crystal, symmetry, method, volume [Å³ per atom]
KPaBr5, C2/c, r2SCAN+rVV10, 36
CsScCrCl6, C2, r2SCAN+U+rVV10, 31